DFT results

## diamond cubic silicon, Sb–C complex (SbSi–CSi), charge 0, spin 1/2, about C3v symmetry, nucleus: Si with 4 Si at 2.34 to 2.36 Å, 6.38 Å from the atom with the most spin, mean of 3 alike
PBEsol on HSE06 geometries results
net unpaired spin inside the atomic Voronoi polyhedron: 0.016 electrons

## 4H-silicon carbide, vacancy–P complex (VC–PC), 4H polytype, charge 0, spin 1/2, on the hexagonal site of C and the quasi-cubic site of C, about Cs symmetry, nucleus: P with 4 Si at 2.14 to 2.26 Å, part of the defect, 3.4 Å from the atom with the most spin
PBEsol on HSE06 geometries results
remark: this charge is never the stable one
net unpaired spin inside the atomic Voronoi polyhedron: 0.009 electrons

## monoclinic hafnia, interstitial B atom (B_i), charge 0, spin 1/2, about C1 symmetry, nucleus: Hf with 7 O at 2.10 to 2.21 Å and 1 B at 2.36 Å, 2.36 Å from the atom with the most spin
DD-PBE0 on HSE06 geometries results
remark: this charge is never the stable one
net unpaired spin inside the atomic Voronoi polyhedron: 0.217 electrons

## beta-silicon nitride, vacancy–Si complex (VN–SiN), charge -3, spin 1/2, on the N site with 3 Si at a mean 1.74 Å and the N site with 3 Si at a mean 1.74 Å, about C1 symmetry, nucleus: Si with 3 N at 1.75 to 1.80 Å and 1 Si at 2.18 Å, 5.21 Å from the atom with the most spin
hybrid DFT (HSE06) results
net unpaired spin inside the atomic Voronoi polyhedron: 0.014 electrons
s-orbital spin population in the atom's PAW sphere: 0.005 electrons
p-orbital spin population in the atom's PAW sphere: 0.004 electrons
atomic d spin population ρd (PAW sphere): 0.002 electrons

## low quartz (silica), substitutional Ag on the Si site (AgSi), charge -2, spin 1/2, about C2 symmetry, nucleus: Ag with 4 O at 1.98 to 2.19 Å, part of the defect and with the most spin
DD-PBE0 on HSE06 geometries results
net unpaired spin inside the atomic Voronoi polyhedron: 0.653 electrons